Sc2Al (space group P63/mmc, no. 194), (10-10) surface plane, 4.2-Å-thick slab by MACE-MPA-0 (machine-learned potential) → surface energy 1.34 J/m²
In5AlGa2P3Sb5 (space group Pm, no. 6) by r2SCAN → energy of formation -0.25 eV per atom
TiNbSi4 (space group Amm2, no. 38), neutral Nb monovacancy, supercell size: 30 atoms by PW91 → density of states within about 0.4 eV of the Fermi level 0.317 states/eV per atom
In3Al3N4As2 (space group P3m1), neutral Al interstitial, 36-atom cell by PBEsol → density of states within about 0.4 eV of the Fermi level 0.104 states/eV per atom
TiGeO4 (space group Cmmm, no. 65), (010) surface plane, 9.8-Å-thick slab by PBE → theoretical smallest direct gap 0.782 eV
SnSi2Ge3 (space group I-4m2), (100) surface, 4.1 Å film, hydrogen-capped by HSE06 → ionization potential 5.11 eV
CoNiGeSi (space group Pmm2) by PET-OMat-S (machine-learned potential) (remark: doubtful: it relaxed to a cell whose proportions differ from the given one's by over 8%) → energy of formation -0.28 eV per atom
PbBr2, freestanding sheet by PBEsol → electron affinity 4.26 eV
SnGeO4 (space group P21/c, no. 14), (010) surface plane, 7.0-Å-thick slab by PBE → mean distance to the nearest neighbour 1.904 Å, distance between the film's outermost nuclei 6.733 Å, shortest distance between two atoms 1.821 Å
InGaS2, sheet by WC (remark: doubtful) → ionization potential 6.59 eV
EuTe (space group Fm-3m), (001) surface, 15.9 Å film by LDA (remark: doubtful) → density of states within about 0.2 eV of the Fermi level 0.643 states/eV per atom, spin polarisation near the Fermi level 81.51 %
Sr2GaTaO6 (space group I4/m), (100) surface, 5.5 Å film by HSE03 → theoretical smallest direct gap 4.592 eV